{"compound": "Pb₅SeSn₃Te₇", "space_group": "No. 160", "method": "PBEsol", "ΔHf [eV per atom]": -0.4}
{"compound": "GaW₃", "space_group": "No. 223", "method": "LAK", "remark": "doubtful: it includes the strain energy of another functional's geometry", "ΔHf [eV per atom]": 0.0}
{"compound": "Be₆NiZn", "space_group": "No. 166", "method": "r2SCAN+rVV10", "ΔHf [eV per atom]": -0.1}
{"compound": "SrIn5", "space_group": "Cmmm", "method": "r2SCAN", "ΔHf [eV per atom]": -0.3}
{"compound": "NbV₂W₉", "space_group": "No. 71", "method": "SOGGA11", "ΔHf [eV per atom]": -0.1}
{"compound": "Al₃PtRu₄Ti₂", "space_group": "No. 160", "method": "vdW-DF2", "remark": "doubtful: it includes the strain energy of another functional's geometry", "ΔHf [eV per atom]": -0.8}
{"compound": "AlB₅N₆", "space_group": "No. 5", "method": "r2SCAN", "ΔHf [eV per atom]": -1.2}
{"compound": "As₆Sc₅Ti", "space_group": "No. 12", "method": "r2SCAN", "ΔHf [eV per atom]": -1.5}
{"compound": "BaBiCa₂Na₃Sb₂", "space_group": "No. 38", "method": "r2SCAN", "ΔHf [eV per atom]": -1.0}
{"compound": "GaScY", "space_group": "No. 129", "method": "PET-MAD-S 1.6 (machine-learned potential)", "ΔHf [eV per atom]": -0.6}
{"compound": "Ag₂Mg₆Rh", "space_group": "No. 164", "method": "BEEF-vdW", "remark": "doubtful: it includes the strain energy of another functional's geometry", "ΔHf [eV per atom]": -0.2}
{"compound": "GeMn₂", "space_group": "No. 189", "method": "r2SCAN", "ΔHf [eV per atom]": -0.2}